First-principles data

r2SCAN+rVV10 predicts that the reaction [C8H17O3P]H* + HfCl4 → [C8H17O3P]HfCl3* + HCl at a full inhibitor layer of octylphosphonic acid (bound by OctPO3H2 + OH* → PC8H18O3* + H2O; 4.1 per nm²) on amorphous SiO2 with 4.1×10¹⁴ OH/cm² (1.45 nm² cell) (remark: not checked against measurements; a higher saddle may lie on the way; from a constrained structure, not a true saddle; one patch of a glass that a learned potential made; the slab has a lower form; the top may be a constrained point on the way into the layer) has a TS energy relative to separated reactants of 0.02 eV.